Compound  Case  Functional  Remark  Result
amorphous InGaZnO_x (In/Ga/Zn molar ratio 4/2/3)  O atom (bonded to 1 In, 2 Ga and 1 Zn; 3.00 Å from the defect) at an O vacancy (charge +2; the missing O was bonded to 1 In, 1 Ga and 1 Zn; nearest metals Zn at 2.0 Å, Ga at 2.5 Å, In at 2.5 Å, Zn at 3.2 Å and Ga at 3.6 Å)  HSE06 on r2SCAN geometries  such values missed their lab check; a learned potential made the glass  electric quadrupole coupling constant C_Q of the O-17 nucleus -3.23 MHz
amorphous InGaZnO4 (cooled at 270 K/ps)  O atom (neighbours Ga at 1.89 Å (which has 4 O), Zn at 2.00 Å (3 O), In at 2.10 Å (6 O); 3.55 Å from the defect) at an O vacancy holding one H (charge -1; as H on metal; the missing O was bonded to 2 In and 2 Zn; nearest metals Zn at 1.8 Å, In at 2.1 Å, Zn at 2.1 Å, In at 2.4 Å and Ga at 3.3 Å)  LAK on r2SCAN geometries  such values missed their lab check; a learned potential made the glass; it may ionize in a larger cell; metals trap two of the electrons, and in HSE06 such forms are almost never as stable as charge +1  electric quadrupole coupling constant C_Q of the O-17 nucleus -3.85 MHz; asymmetry ηQ of the quadrupole coupling tensor 0.59
In2O3 in the amorphous phase  O atom (bonded to 4 In at 2.05 to 2.20 Å), defect-free, melt-quenched sample 1  r2SCAN with semicore states  such values missed their lab check; a learned potential made the glass  electric quadrupole coupling constant C_Q of the O-17 nucleus 3.05 MHz
amorphous InGaZnO_x (In/Ga/Zn molar ratio 10/1/1)  O atom (bonded to 4 In; 2.75 Å from the defect) at an O vacancy holding two H (charge +2; as one H on metal and a hydroxyl; the missing O was bonded to 4 In; nearest metals In at 2.1 Å, In at 2.2 Å, In at 2.3 Å, In at 2.3 Å and In at 3.4 Å)  HSE06 on r2SCAN geometries  such values missed their lab check; a learned potential made the glass  electric quadrupole coupling constant C_Q of the O-17 nucleus -1.51 MHz
amorphous InGaZnO_x (In/Ga/Zn molar ratio 2/1/2)  O atom (bonded to 2 Ga and 2 Zn; 3.50 Å from the defect) at an O vacancy (charge 0; the missing O was bonded to 1 In, 1 Ga and 1 Zn; nearest metals Ga at 1.5 Å, Zn at 1.6 Å, In at 2.2 Å, Zn at 3.3 Å and Zn at 3.4 Å)  r2SCAN  such values missed their lab check; a learned potential made the glass  electric quadrupole coupling constant C_Q of the O-17 nucleus -3.15 MHz; asymmetry ηQ of the quadrupole coupling tensor 0.75
amorphous In-Ga-Zn oxide (In:Ga:Zn = 2:1:1)  O atom (bonded to 2 In and 2 Zn at 1.86 to 2.22 Å), defect-free, quenched sample 4  HSE06 on r2SCAN geometries  such values missed their lab check; a learned potential made the glass  electric quadrupole coupling constant C_Q of the O-17 nucleus -2.21 MHz
amorphous In-Ga-Zn oxide (In:Ga:Zn = 2:2:1)  O atom (bonded to 3 In and 1 Zn; 3.82 Å from the defect) at interstitial H (charge -1; as a hydroxyl; nearest metals Ga at 2.4 Å, Zn at 2.6 Å, Zn at 2.6 Å, In at 2.8 Å and Ga at 2.9 Å)  r2SCAN  such values missed their lab check; a learned potential made the glass; it may ionize in a larger cell; metals trap two of the electrons, and in HSE06 such forms are almost never as stable as charge +1  electric quadrupole coupling constant C_Q of the O-17 nucleus 2.67 MHz; asymmetry ηQ of the quadrupole coupling tensor 0.77
amorphous InGaZnO_x (In/Ga/Zn molar ratio 3/1/2)  O atom (bonded to 2 In and 1 Zn; 3.13 Å from the defect) at an O vacancy (charge 0; the missing O was bonded to 2 In, 1 Ga and 1 Zn; nearest metals Ga at 1.5 Å, In at 1.9 Å, Zn at 2.0 Å, In at 2.6 Å and Ga at 3.0 Å)  LAK on r2SCAN geometries  such values missed their lab check; a learned potential made the glass  electric quadrupole coupling constant C_Q of the O-17 nucleus 3.53 MHz
amorphous InGaZnO_x (In/Ga/Zn molar ratio 1/1/2)  O atom (bonded to 4 In at 2.21 to 2.34 Å), defect-free, melt-quenched sample 6  LAK on r2SCAN geometries  such values missed their lab check; a learned potential made the glass  electric quadrupole coupling constant C_Q of the O-17 nucleus 4.21 MHz
amorphous InZnO_x (In/Zn = 1/3)  O atom (bonded to 1 In and 3 Zn; 2.85 Å from the defect) at interstitial H (charge +1; as a hydroxyl; nearest metals Zn at 2.3 Å, In at 2.7 Å, Zn at 2.7 Å, Zn at 2.8 Å and In at 2.8 Å)  HSE06 on r2SCAN geometries  such values missed their lab check; a learned potential made the glass  electric quadrupole coupling constant C_Q of the O-17 nucleus -3.64 MHz
amorphous InGaZnO_x (In/Ga/Zn molar ratio 1/3/6)  O atom (bonded to 1 Ga and 3 Zn; 3.98 Å from the defect) at interstitial H (charge -1; as a hydroxyl; nearest metals Ga at 2.4 Å, Zn at 2.6 Å, In at 2.7 Å, In at 2.7 Å and Zn at 3.0 Å)  LAK on r2SCAN geometries  such values missed their lab check; a learned potential made the glass; metals trap two of the electrons, and in HSE06 such forms are almost never as stable as charge +1  electric quadrupole coupling constant C_Q of the O-17 nucleus -2.31 MHz
amorphous InGaZnO_x (In/Ga/Zn molar ratio 1/2/1)  O atom (bonded to 2 In and 1 Ga; 3.06 Å from the defect) at interstitial H (charge -1; as a hydroxyl; nearest metals Ga at 2.4 Å, In at 2.5 Å, Ga at 3.0 Å, In at 3.3 Å and Ga at 3.3 Å)  r2SCAN  such values missed their lab check; a learned potential made the glass; metals trap two of the electrons, and in HSE06 such forms are almost never as stable as charge +1; includes a lasting rearrangement of the glass  electric quadrupole coupling constant C_Q of the O-17 nucleus 4.81 MHz; asymmetry ηQ of the quadrupole coupling tensor 0.63
amorphous InGaZnO_x (In/Ga/Zn molar ratio 3/1/1)  O atom (bonded to 4 In; 2.99 Å from the defect) (the lower in coupling of 2 such) at interstitial H (charge -1; as H on metal; nearest metals In at 2.0 Å, In at 2.0 Å, In at 2.8 Å, In at 2.9 Å and In at 3.0 Å)  r2SCAN  such values missed their lab check; a learned potential made the glass; usually not the lowest form at this charge; includes a lasting rearrangement of the glass  electric quadrupole coupling constant C_Q of the O-17 nucleus 0.94 MHz; asymmetry ηQ of the quadrupole coupling tensor 0.45
amorphous InGaZnO_x (In/Ga/Zn molar ratio 2/3/1)  O atom (bonded to 2 In and 2 Ga; 3.76 Å from the defect) at an O vacancy holding one H (charge -1; as H on metal; the missing O was bonded to 1 In and 2 Ga; nearest metals Ga at 1.6 Å, Ga at 2.2 Å, In at 2.5 Å, Ga at 2.7 Å and Ga at 3.5 Å)  r2SCAN  such values missed their lab check; a learned potential made the glass; it may ionize in a larger cell; metals trap two of the electrons, and in HSE06 such forms are almost never as stable as charge +1  electric quadrupole coupling constant C_Q of the O-17 nucleus 2.77 MHz; asymmetry ηQ of the quadrupole coupling tensor 0.81
amorphous InGaZnO_x (In/Ga/Zn molar ratio 4/1/1)  O atom (bonded to 2 In and 1 Ga at 1.80 to 2.23 Å), defect-free, melt-quenched sample 1  LAK on r2SCAN geometries  such values missed their lab check; a learned potential made the glass  electric quadrupole coupling constant C_Q of the O-17 nucleus 4.25 MHz
amorphous InGaZnO_x (In/Ga/Zn molar ratio 1/1/4)  O atom (bonded to 1 Ga and 2 Zn at 1.78 to 1.93 Å), defect-free, melt-quenched sample 4  r2SCAN with semicore states  such values missed their lab check; a learned potential made the glass  electric quadrupole coupling constant C_Q of the O-17 nucleus 4.85 MHz